First-principles data

[PET-MAD-S 1.6+D3(BJ) (machine-learned potential)] monoclinic Al2TaNbO8 (space group Cm, #8), -2% biaxial strain in the (001) plane: atomic volume = 11.6 Å^3/atom
[DFT-PBEsol] tetragonal KFe2BiAs (space group I4mm, #107): atomic volume = 21.3 Å^3/atom
[DFT-PBE] orthorhombic NbV2Si6 (space group C222, #21): atomic volume = 13.5 Å^3/atom
[DFT-PBE] tetragonal TiWRu2 (space group P4/mmm, #123): atomic volume = 14.8 Å^3/atom
[rigid-ion Morse (force field)] Ba3Ti2SnO9 (space group Amm2), +2.4% uniaxial strain along [001] (remark: doubtful): atomic volume = 13.4 Å^3/atom
[DFT-PBEsol] BaCaGe2O6 (space group P4/mmm): atomic volume = 11.3 Å^3/atom
[rev-vdW-DF2] tetragonal SnCdO2 (space group P4mm, #99): atomic volume = 18.4 Å^3/atom
[DFT-r2SCAN] cubic Ba2SnPbO6 (space group Fm-3m, #225): atomic volume = 15.0 Å^3/atom